| compound | system | functional | remark | IR band strength gained per cell, quoted for a single line with the same peak height [km/mol] |
|---|---|---|---|---|
| hydroxylated α-cristobalite SiO<sub>2</sub>(101) (single silanols, 4.9 OH/nm²) | gain peak (mostly the O-H stretch of hydrogen-bonded OH bonded to Hf) in the infrared difference spectrum (after less before, reacting groups only, field normal to the surface, 20 cm-1 line width) of the step O-HfBr3* + H2O → O-HfBr2(OH)* + HBr (earlier: HfBr4 binds at O-H and loses Br as HBr), computational cell 1.6 nm² in area | r2SCAN+rVV10 | not checked against measurements; the product may have lower forms | 40 |
| clean Ru(0001) | gain peak (mostly the symmetric C-H stretch of CH3 bonded to Pt) in the infrared difference spectrum (after less before, reacting groups only, field normal to the surface, 20 cm-1 line width) of the step Pt(MeCp)Me3 → C9H15Pt* + H* (Pt(MeCp)Me3 dissociates at a C-H bond of the ring's methyl), computational cell 1.0 nm² in area | r2SCAN+rVV10 | not checked against measurements; the product may have lower forms | 22 |